crystal & space group & theory & principal EFG component Vzz at the In site [×10²¹ V/m²] & (Vxx − Vyy)/Vzz at the In site & magnitude of the In quadrupole coupling constant [MHz] & highest pure quadrupole resonance frequency of indium [MHz] \\
\hline
orthorhombic Mg₆InGa₆ & Immm & r2SCAN & 7.63 & 0.08 & 142 & 23.7 \\